crystal & space group & method & L* value & a* value & colour coordinate b* & CIE 1976 a,b chroma \\
\hline
Pd2Pt5Al & Pbam & r2SCAN meta-GGA & 87 & 0.00 & 4 & 4 \\
orthorhombic ScSe5 & Cmcm & r2SCAN+rVV10 & 76 & -1 & 4 & 4 \\
tetragonal ZnAu6Pt & I4/mmm & r2SCAN meta-GGA & 80 & 0.00 & 5 & 5 \\
tetragonal MgScY4 & P4/mmm & r2SCAN meta-GGA & 76 & 2 & -3 & 3 \\
Pd3BiAs & Immm & r2SCAN meta-GGA & 80 & 2 & 3 & 4 \\
monoclinic V3Hf2Si4 & P21/c & r2SCAN meta-GGA & 75 & 1 & 3 & 4 \\
tetragonal InTi3 & I4/mmm & r2SCAN meta-GGA & 79 & 1 & 2 & 2 \\
Sc2RuAu & Fm-3m & r2SCAN meta-GGA & 71 & 2 & 1 & 2 \\
Ba2Au3InAl4 & P-4m2 & r2SCAN meta-GGA & 81 & -1 & 9 & 9 \\
Th2RuIr3Si4 & P-4m2 & r2SCAN meta-GGA & 73 & 0.00 & -1 & 1 \\
monoclinic GaCuPt3 & C2/c & r2SCAN meta-GGA & 80 & 1 & 6 & 7 \\
orthorhombic Ga2PtTi & Cmcm & r2SCAN meta-GGA & 78 & -1 & 2 & 2 \\
HfPt6Al & P4/mmm & r2SCAN meta-GGA & 80 & 5 & -2 & 5 \\
NiRh4Zn2Sn & P4/mmm & r2SCAN meta-GGA & 81 & -1 & 2 & 2 \\
cubic AlCr6Si & Pm-3 & r2SCAN meta-GGA & 79 & 2 & -2 & 2 \\
tetragonal Bi4Au3MgBa2 & P-4m2 & r2SCAN+rVV10 & 74 & 2 & -3 & 4 \\
orthorhombic Ga2Zn3Y & Immm & r2SCAN meta-GGA & 84 & 0.00 & 0.00 & 0.00 \\
monoclinic CuTa5 & C2/m & r2SCAN meta-GGA & 82 & 1 & 5 & 5 \\
tetragonal Al2Pd9Nb & P4/mmm & r2SCAN meta-GGA & 84 & 0.00 & 4 & 4 \\
Sc3Ni2Zn4 & C2/m & r2SCAN meta-GGA & 79 & 3 & 4 & 5 \\
tetragonal Ga3Pd4La2Sb & P-4m2 & r2SCAN meta-GGA & 81 & -2 & 18 & 18 \\
hexagonal SnRhCa & P-62m & r2SCAN meta-GGA & 80 & 3 & 5 & 6 \\
Zr6CO & P-31c & r2SCAN meta-GGA & 78 & -1 & 4 & 4 \\
MgRhPdSn & F-43m & r2SCAN meta-GGA & 69 & -1 & 10 & 10 \\
orthorhombic Zr4AsP2 & Cmcm & r2SCAN meta-GGA & 75 & 1 & 7 & 7 \\
tetragonal Ni7GeSi2 & I4/mmm & r2SCAN meta-GGA & 81 & 1 & 8 & 8 \\
rhombohedral AlCu2CoSc4 & R-3m & r2SCAN meta-GGA & 73 & 2 & 0.00 & 2 \\
tetragonal AlAg2MgLa & I-4m2 & r2SCAN meta-GGA & 81 & 4 & 7 & 8 \\
rhombohedral Ni4LaGe2 & R-3m & r2SCAN meta-GGA & 76 & 4 & 3 & 5 \\
monoclinic GaZnRh & C2/m & r2SCAN meta-GGA & 76 & 1 & 5 & 5 \\
cubic CuPd2Sb & Fm-3m & r2SCAN meta-GGA & 71 & 0.00 & -3 & 3 \\
tetragonal GaIr5Mg2Si2 & P4/mbm & r2SCAN meta-GGA & 79 & -2 & 8 & 8 \\